DFT results

[r2SCAN+rVV10 on rev-vdW-DF2 geometries] clean wurtzite ZnO(10-10), ordered monolayer of C6H6O (R-OH → RO* + H*, R = phenyl, H* on a surface anion) (remark: not checked against measurements; a small difference, which magnifies errors): incremental reaction energy per added molecule (2.39 → 2.98 nm⁻², negative if exothermic) = -2.5 eV, incremental reaction energy per added molecule (2.98 → 3.98 nm⁻², negative if exothermic) = -0.9 eV